Simulation summary

With transition-state theory on r²SCAN+rVV10, we obtain for the reaction Si-Si + HCl → Si-Cl + H-Si of one molecule with one Si-Si bond in a-SiOₓ (x = 1.5, Si₄₄O₆₆ model) (at one representative 2.31 Å bond, attacked Si coordinated to 1 O and 3 Si, leaving Si coordinated to 3 O and 1 Si at 105°, 111° and 116° to that bond) (remark: not checked against measurements; the glass is a bond-switching model; other bonds change too; no tunnelling or back reaction) a log10 of the prefactor in s⁻¹ (including the zero-point term, 25 °C) of 13.6, a log10 of the rate constant in s⁻¹ (once the molecule is beside the bond, 400 °C) of -0.4, a log10 of the rate per bond in s⁻¹ (in equilibrium with the gas at 1 bar, 400 °C) of -5.5, a log10 of the prefactor in s⁻¹ (including the zero-point term, 400 °C) of 13.1, a log10 of the rate constant in s⁻¹ (once the molecule is beside the bond, 900 °C) of 5.2 and a log10 of the rate per bond in s⁻¹ (in equilibrium with the gas at 1 bar, 900 °C) of -0.7.
Calculations on the reaction Hf-N + H2 → Hf-H + H-N of one molecule with one Hf-N bond in amorphous phase of Hf₂Si₂O₅N₂ (for a representative 2.22 Å bond between the Hf under attack (bound to 3 O, 4 N) and the leaving-group N (bound to 4 Hf, at 94°, 112° and 113° to the bond)) with transition-state theory on r²SCAN+rVV10 (remark: not checked against measurements; a learned potential made the glass; other bonds change too; the attacked bond doesn't fully break; no tunnelling or back reaction) yield a log10 of the prefactor in s⁻¹ (including the zero-point term, 25 °C) of 10.5, a log10 of the prefactor in s⁻¹ (including the zero-point term, 400 °C) of 10.9 and a log10 of the prefactor in s⁻¹ (including the zero-point term, 900 °C) of 10.9.